DFT results

[r2SCAN meta-GGA] monoclinic hafnium zirconium carbide Hf2ZrC3 (P2/m): V/N = 12.7 Å³ per atom
[DFT (PBE)] orthorhombic cobalt nickel boride CoNiB (Ima2), -0.5% biaxial strain in the (001) plane: magnetization M = 0.19 Bohr magnetons per atom